- Fe5Pd (space group P2/m): r2SCAN density of electronic states g(E) within roughly 0.4 eV on either side of the Fermi level 0.613 states/eV per atom, electron spin polarization in an energy window around EF -59.98 %, GH 56.47 GPa, Young's modulus E in the Hill approximation 152.8 GPa, largest atomic spin magnetic moment 3.141 μ_B, ν (Hill average) 0.353
- ordered Hf0.25Zr1.75S (space group P-3m1), middle one of the dopant pairs: r2SCAN-L density of electronic states g(E) within roughly 0.4 eV on either side of the Fermi level 0.512 states/eV per atom
- CsVI3 (space group P6_3/mmc): HSE12 (remark: not the ground state) calculated energy band gap 4.20 eV
- HfTa5Mo4(110) slab (space group P4/mmm), 9.1 Å thin film: HSE06 density of electronic states g(E) within roughly 0.2 eV on either side of the Fermi level 0.594 states/eV per atom